Computed values

Q: What does r²SCAN give for ordered Hf0.75Ti0.25Pt in #6?
A: The average volume per atom is 18.1 Å³ per atom.

Q: What does r²SCAN+U give for LiMoO2 in #12?
A: The average volume per atom is 10.1 Å³ per atom.

Q: What does r²SCAN give for RuIr in #51?
A: The average volume per atom is 13.8 Å³ per atom.

Q: What does r²SCAN give for V4SnC2Se in #187?
A: The average volume per atom is 12.9 Å³ per atom.

Task: estimate the r²SCAN+rVV10 result for Bi6AtO12 in #148.
Answer: average volume per atom 15.9 Å³ per atom

Q: What does r²SCAN give for CaLaGa in #63?
A: The average volume per atom is 33.0 Å³ per atom.

Task: estimate the r²SCAN+rVV10 result for TaC2H6SeCl5 in #36.
Answer: average volume per atom 17.0 Å³ per atom

Task: estimate the r²SCAN result for Sr3Ga2Al4 in #187.
Answer: average volume per atom 27.2 Å³ per atom

Q: What does r²SCAN+rVV10 give for Cs2BaIn2Br6 in C2/m?
A: The average volume per atom is 43.5 Å³ per atom.

Q: What does r²SCAN give for ordered Mg3In0.75Al0.25 in #123?
A: The average volume per atom is 21.8 Å³ per atom.

Task: estimate the r²SCAN result for Hf4Ni15Al in P4/mmm.
Answer: average volume per atom 12.2 Å³ per atom

Task: estimate the r²SCAN result for Ti6WCo5 in #71.
Answer: average volume per atom 13.8 Å³ per atom

Task: estimate the r²SCAN result for SrPd2SnSb in #129.
Answer: average volume per atom 23.1 Å³ per atom

Task: estimate the r²SCAN+rVV10 result for Sr3In2As4 in #15.
Answer: average volume per atom 28.9 Å³ per atom

Q: What does r²SCAN+rVV10 give for RbLiU2Se4 in #63?
A: The average volume per atom is 28.0 Å³ per atom.

Q: What does r²SCAN+U+rVV10 give for Mn(CO3)(SO4) in #11?
A: The average volume per atom is 11.8 Å³ per atom.

Task: estimate the r²SCAN result for BaLaIrO6 in #149.
Answer: average volume per atom 17.4 Å³ per atom

Q: What does r²SCAN give for BaLaMg2 in Pmm2?
A: The average volume per atom is 35.2 Å³ per atom.

Q: What does r²SCAN give for NbPd7Sb2 in #139?
A: The average volume per atom is 17.7 Å³ per atom.

Q: What does r²SCAN give for ZrNbCr in #74?
A: The average volume per atom is 18.4 Å³ per atom.

Task: estimate the r²SCAN+rVV10 result for C28H18Cl6Cu2N2O16 in #2.
Answer: average volume per atom 10.8 Å³ per atom

Task: estimate the r²SCAN result for PbCuHgO4 in #74.
Answer: average volume per atom 13.8 Å³ per atom

Task: estimate the r²SCAN result for Mg2Sn5 in #59.
Answer: average volume per atom 25.7 Å³ per atom

Q: What does r²SCAN give for ordered Ba0.75Sr0.25Mg in #123?
A: The average volume per atom is 40.8 Å³ per atom.

Q: What does r²SCAN give for CaZrRuO6 in P-31c?
A: The average volume per atom is 13.2 Å³ per atom.

Task: estimate the r²SCAN result for HfZr14Ta in #38.
Answer: average volume per atom 23.0 Å³ per atom

Task: estimate the r²SCAN+rVV10 result for Na5SbS4Br2 in #38.
Answer: average volume per atom 26.6 Å³ per atom

Q: What does r²SCAN+rVV10 give for C2H8Br2CdN4S2 in #62?
A: The average volume per atom is 13.2 Å³ per atom.

Task: estimate the r²SCAN+U+rVV10 result for Na3MnIn3Cl8 in R-3m.
Answer: average volume per atom 26.9 Å³ per atom

Task: estimate the r²SCAN result for Ba4LuPt3O12 in #12.
Answer: average volume per atom 14.9 Å³ per atom

Task: estimate the r²SCAN+rVV10 result for Rb2LiAlBr6 in #164.
Answer: average volume per atom 29.1 Å³ per atom

Q: What does r²SCAN give for Ti2Ta2Pt in I4/mmm?
A: The average volume per atom is 16.7 Å³ per atom.